Computed values

According to rev-vdW-DF2, Hf(N(CH3)2)2CpN adsorbed on Hf/N-terminated HfN(100) has a shortest bond from adsorbate Hf to surface N of 2.48 Å, a shortest bond from adsorbate Hf to surface Hf of 3.15 Å, a shortest bond from adsorbate N to surface Hf of 1.98 Å, a longest Hf-N bond length within the adsorbate of 2.44 Å, a C-N bond length within the adsorbate of 1.47 Å and a longest Hf-C bond length within the adsorbate of 2.69 Å.